Calculated properties

A top Cu atom (originally bonded to 3 Cl) carrying 2 THF on CuCl(110) surface (1.60 nm² cell) was studied in r²SCAN+rVV10 (remark: a state may be metastable; the whole slab distorted, so it may not be the real surface), where its Bader charge of the Cu atom equals 0.72 e, its sum of the Bader charges of the ligands equals 0.03 e, its outward shift of the Cu atom equals 1.30 Å, its shortest bond length between the Cu atom and the surface equals 2.23 Å and its number of unbroken bonds between the Cu atom and the surface equals 2.

Within r2SCAN, a Cu interstitial defect in CN4Si2 (Aea2) is found to have a Bader charge of the Cu atom in charge state +2 of 1.03 e, a Bader charge of the Cu atom in charge state +1 of 0.71 e, a Bader charge of the Cu atom in charge state -1 of 0.63 e, a Bader charge of the Cu atom in charge state -2 of 0.54 e and a Bader charge of the Cu atom in charge state -3 of 0.37 e.